First-principles data

When the ordered W0.5Mo0.5(001) surface (Imma) (4.5 Å thick film) is calculated with DFT-LDA (remark: doubtful), the density of states within about 0.2 eV of the Fermi level is 0.874 states/eV per atom.

When neutral Al on the vanadium site (Al_V) in 211 MAX phase V2AlC (32-atom cell, μi = μi(pure element)) is calculated with GGA-PBEsol, the defect formation energy is 1.6 eV.

When the Bi2 Pt1(100) surface (I4/mmm) (5.1 Å thick film) is calculated with GGA-PBE, the surface energy is 0.6 J/m².

We ran GGA-PBEsol on the Hf1 N6 Ti5(100) surface (C2/m) (9.0 Å thick film) and found that its mean distance to the nearest neighbour is 2.039 Å, its distance between the film's outermost nuclei is 7.497 Å and its shortest distance between two atoms is 1.974 Å.

When a P atom occupying a N lattice site (P_N) (next to 2 Cr and 4 Hf) in Cr1 Hf4 N5 (I4/m) (substituted fraction x = 1/15) is calculated with GGA-PBEsol, the lattice constant a is 7.107 Å, the lattice constant c is 4.472 Å, the mean distance from the doped site to its 6 nearest neighbours is 2.402 Å and the change in volume per atom is 3.799 %.

When bulk Se1 Zn1 (F-43m) is measured, the band gap is 2.69 eV (direct). When the Se1 Zn1(110) surface (12.0 Å thick film) is calculated with HSE, the theoretical band gap is 2.9 eV.

We ran GGA-PBE on ordered NbAs0.25P0.75 (C2) and found that its density of states within about 0.4 eV of the Fermi level is 0.274 states/eV per atom.

As measured, bulk CdTe (zinc blende, F-43m) has a band gap of 1.5 eV. We ran GGA-PBEsol on the cinnabar-type CdTe(10-10) surface (P3_221) (5.3 Å thick film) and found that its theoretical band gap is 1.1 eV.

We ran DFT-LDA on the tetragonal WSi2(110) surface (I4/mmm) (11.3 Å thick film) and found that its surface energy is 2.6 J/m².

When the Ag1 Al1 O2(010) surface (Pna2_1) (10.3 Å thick film) is calculated with HSE06@PBE, the electron affinity is 4.9 eV.

We ran WC on a (110) slab of clausthalite (PbSe) (13.2 Å thick film) and found that its ionization potential is 4.6 eV.

When ordered Al0.5Ga0.5P0.25As0.5Sb0.25 (Cm) is calculated with GGA-PBEsol, the hole mass (harmonic mean over directions) is 0.160 m_e, the shear modulus (Hill average) is 39.05 GPa, the Young's modulus (Hill average) is 98.27 GPa, the highest zone-centre vibration of the computed cell is 385.8 cm⁻¹ and the energy of mixing from Ga4PAs2Sb and Al4PAs2Sb in the Cm structure is 12.13 meV/atom.